First-principles data

one HF molecule on a freestanding single h-BN layer with a 10-atom fused double-ring pore whose 8 rim atoms are each mono-H-terminated, permeation TS, relaxed defect asymmetric about the sheet plane, one side designated upper by r2SCAN+rVV10 → pore expansion ⟨Δr_∥⟩ (mean in-plane displacement of the nearest atoms, positive away from the guest) 0.05 Å